Simulation summary

| Formula | System | Method | Remark | Result |
|---|---|---|---|---|
| surface reaction CH2CHCH2* → CH2CHCH* + H* on the Si-terminated MnP-type RhSi(011) surface (axes b < a < c) | - | rev-vdW-DF2 | - | TS C···H distance (bond cleavage) 1.19 angstrom; imaginary frequency of the transition state (magnitude, rigid slab) 211 cm-1; q_ads(TS), net Bader charge -0.74 e; ZPE correction to Ea,fwd -0.11 eV |
| amorphous In-Ga-Zn oxide (In:Ga:Zn = 1:3:6) | O atom (bonded to 2 Ga and 2 Zn; 3.30 Å from the defect) at interstitial H (charge +1; as a hydroxyl; nearest metals Zn at 2.4 Å, Ga at 2.5 Å, Zn at 2.6 Å, Zn at 2.8 Å and Zn at 2.9 Å) | HSE06 on r2SCAN geometries | such values missed their lab check; a learned potential made the glass | ¹⁷O quadrupole coupling constant (C_Q) 3.60 MHz |
| the reaction CHCH(C)O* → CHCHO* + C* on Mo(111) | - | optB88-vdW//rev-vdW-DF2 | the same calculation in rev-vdW-DF2 missed its lab check | barrier height from the adsorbed reactant to the transition state 0.92 eV |
| hafnium-doped P6₃mc ZnO with 1.39% substitution on the zinc sublattice (5.9×10²⁰ dopant atoms/cm³) | neutral dopants on a regular lattice, r2SCAN cell of the dopant-free crystal | r2SCAN | the same calculation in HSE06 missed its lab check | [m_opt(SOC) − m_opt(no SOC)]/m_opt(no SOC) for the rigid-band pristine host with the same number of electrons 0.0 % |
| N2H4 on NH-precovered Rh(111) (4.0 NH/nm²) | 1.01 nm² surface supercell | rev-vdW-DF2 | this method missed its lab check on clean surfaces | E_ads (negative if bound) -1.21 eV; change in adsorption energy relative to the clean surface (positive = weaker binding) 0.35 eV |
| β-Si3N4(0001) termination carrying 6.0 NH2 + 6.0 NH per nm² | C atom (in C4H8O; bonded to 3 H and C) of reacted butanal (turned into C4H10NO (with NH2 from the slab, on Si)), adsorbed at an areal density of 0.67/nm² | HSE06 ΔSCF on r2SCAN+rVV10 geometries | its lab check passed, but had no case like this; other products may be lower | C 1s XPS peak position on a binding-energy scale zeroed at the adsorbate-free surface's vacuum level and calibrated with one measured line 289.60 eV |
| Pca21-phase ZrO2 in which Ge fills adjacent cation planes normal to a in turn, on 12.5% of the cation sites | fully relaxed Zr28Ge4O64 supercell | HSE06 | not checked against measurements | Hill bulk modulus, BH 197 GPa; Hill-averaged shear modulus 96 GPa |
| cubic diamond (C) | H(i) center, total spin moment of 0 μB in the +1 charge state and 1 μB in the 0 charge state | DD-r2SCAN | such values missed their lab check | Franck–Condon shift dFC in charge state +1, from the geometry of charge state 0 0.21 eV; Huang-Rhys parameter for charge state +1, from the relaxed geometry of charge state 0 2.9; effective phonon energy at charge +1, +1/0 configuration coordinate 73 meV; Franck–Condon shift dFC in charge state 0, from the geometry of charge state +1 0.96 eV; Huang-Rhys parameter for charge state 0, from the relaxed geometry of charge state +1 8.2; effective phonon energy at charge 0, +1/0 configuration coordinate 117 meV |
| CH3Cl on the mixed aluminum/nickel-terminated NiAl (110) surface | - | optB88-vdW//rev-vdW-DF2 | the same calculation in rev-vdW-DF2 missed its lab check | E_ads (negative if bound) -0.37 eV; formation energy w.r.t. CH4(g) + HCl(g) + H2(g) 0.46 eV |
| baddeleyite-type HfO2 | nearest-neighbor H(i)–Va(O) pair, charge +1, on the O site with 3 Hf at 2.04 to 2.14 Å, atom: Hf with 6 O at 2.03 to 2.18 Å and 1 H at 2.17 Å, 2.1 Å from the defect | HSE06 ΔSCF on r2SCAN geometries | such values missed their lab check, which had only other elements; the H fills the vacancy; the frozen core may make Hf's shifts 10 to 20% too large | binding-energy shift of the Hf 4f photoemission peak from its position in the defect-free material 0.43 eV |
| substitutional Ir on the Zr site in amorphous Ni50Zr50 | average over sites | r2SCAN | a learned potential made the glass | net Bader charge of Ir -1.52 e; atoms-in-molecules (AIM) volume of Ir 22.8 Å^3; on-site magnetic moment of Ir 0.0 μB; dNN of Ir 2.56 angstrom |
| amorphous InGaZnO4 with a low mass density of 5.53 g cm⁻³ | O atom (neighbours In at 2.12 Å (which has 4 O), In at 2.13 Å (5 O), In at 2.16 Å (5 O), Zn at 2.29 Å (4 O); 2.56 Å from the defect) at interstitial H (charge -1; as H on metal; nearest metals Zn at 1.6 Å, In at 2.0 Å, Zn at 3.2 Å, Zn at 3.3 Å and In at 3.7 Å) | HSE06 ΔSCF on r2SCAN geometries | not checked against measurements; a learned potential made the glass; usually not the lowest form at this charge; without the cell's charged background, about 0.2 eV higher per unit of positive charge | ΔEB(O 1s) with respect to the pristine-film O average -0.84 eV |
| an isolated pair of neutral Ir and Pb atoms | lowest electronic state found, spin-unrestricted | scalar-relativistic PBE0 | unlike r2SCAN's | number of excess majority-spin electrons at a distance of 0.45 Å 3 |
| amorphous multicomponent oxide with In, Ga and Zn cations in a mole ratio of 3:1:1 | O atom (bonded to 3 In and 1 Ga; 3.35 Å from the defect) at interstitial H (charge +1; as a hydroxyl; nearest metals In at 2.5 Å, In at 2.8 Å, In at 2.9 Å, In at 3.1 Å and In at 3.1 Å) | LAK on r2SCAN geometries | such values missed their lab check; a learned potential made the glass | ¹⁷O quadrupole coupling constant (C_Q) 2.88 MHz |
| La-doped antipolar orthorhombic Pbca Hf0.5Zr0.5O2 with 6.25% La on the cation sites and 1.56% charge-compensating O vacancies on the O sites | in-plane cell vectors of the polar phase's (111) plane scaled by -1% biaxial strain, own orientation of lowest energy, one special quasi-random Hf15Zr15La2O63 cell | PBEsol | not checked against measurements | shortest lattice parameter of the pseudocubic cell 5.018 angstrom; second-longest pseudocubic lattice parameter 5.079 angstrom; longest pseudocubic lattice parameter 5.244 angstrom |
| isolated neutral V–Re diatomic system | b = 0 trajectory on the lowest electronic state found, as a function of relative translational energy | scalar-relativistic Hartree-Fock | not checked against measurements | internuclear separation at closest approach for E = 300 eV 0.842 angstrom; internuclear separation at closest approach for E = 1000 eV 0.630 angstrom; internuclear separation at closest approach for E = 3000 eV 0.4524 angstrom |
| amorphous multicomponent oxide with In, Ga and Zn cations in a mole ratio of 3:1:2 | O atom (bonded to 1 In, 1 Ga and 2 Zn; 3.76 Å from the defect) at interstitial H (charge -1; as a hydroxyl; nearest metals Zn at 2.3 Å, Zn at 2.5 Å, In at 2.8 Å, In at 2.8 Å and Zn at 2.9 Å) | HSE06 on r2SCAN geometries | such values missed their lab check; a learned potential made the glass; it may ionize in a larger cell; metals trap two of the electrons, and in HSE06 such forms are almost never as stable as charge +1 | ¹⁷O quadrupole coupling constant (C_Q) -3.32 MHz |
| free pair of neutral sulfur atoms | lowest electronic state obtained, classical binary collision, repulsive part of the potential only, energy in the centre-of-mass frame | scalar-relativistic CCSD(T) | not checked against measurements | diffusion cross section at 100 eV 3.18 Å²; diffusion cross section at 300 eV 1.76 Å²; diffusion cross section at 1000 eV 0.773 Å²; diffusion cross section at 3000 eV 0.327 Å² |
| dissociative ionization of gaseous W(CO)2(NH3) by electron impact to give W(CO)2 + NH3⁺ + 2 e⁻ | - | PBE0-D3(BJ)//ωB97X-D3(BJ) | not checked against measurements | reaction threshold energy from thermochemistry at 0 K 11.51 eV |
| 5-layer-thick MoS2 nanosheet stacked in the order AbA, BaB, AbA, BaB, AbA | stacking listed bottom to top, anions in uppercase | rev-vdW-DF2 | not checked against measurements | valence-band maximum (VBM) vs. vacuum above the slab -5.553 eV; conduction band minimum relative to the top vacuum level -4.613 eV |
| amorphous In-Ga-Zn oxide (In:Ga:Zn = 2:1:2) | Ga atom (bonded to 4 O; 3.71 Å from the defect) at an O vacancy holding one H (charge +1; as H on metal; the missing O was bonded to 2 In, 1 Ga and 1 Zn; nearest metals Zn at 1.9 Å, In at 2.2 Å, Ga at 2.4 Å, In at 2.6 Å and Zn at 3.1 Å) | LAK on r2SCAN geometries | such values missed their lab check; a learned potential made the glass | nuclear quadrupole coupling constant C_Q of ⁷¹Ga 10.2 MHz |
| α-cristobalite SiO2(101) slab with 4.9 single Si–OH groups per square nanometer of surface | reaction O-H* + SiH2(NHtBu)2 → O-SiH(NHtBu)2* + H2 (first ligand exchange), 1.63 nm² surface cell | rev-vdW-DF2//r2SCAN+rVV10 | r2SCAN+rVV10 missed its lab check on barriers | energy barrier relative to the adsorbed reactants 1.47 eV; relative energy of the TS (separated reactants = 0) 0.32 eV; reverse energy barrier from the product state before desorption 2.36 eV; effective barrier with desorption included (largest climb from any state to a later one along the reaction path) 1.47 eV |
| bare Ru(0001) | HfI4 adsorbed, 1.01 nm² cell, gas at 10 Pa | transition-state theory on rev-vdW-DF2//r2SCAN+rVV10 | this method missed its lab check on desorption | log10(equilibrium coverage) of the molecularly adsorbed species at 250 °C, as a fraction of sites and with reactions neglected 0.0 |
| formation of [Mn(OH)4]²⁻(aq) and H⁺(aq) from [Mn(OH)3(H2O)]⁻(aq) | - | LC-ωPBE-D3(BJ)/SMD//B3LYP-D4 with no outer waters and a literature proton hydration energy | the same calculation in ωB97M-V/SMD missed its lab check; the method's mean absolute error on like measurements is 4.1 log units | dissociation constant (pKa, 25 °C) 18.1 |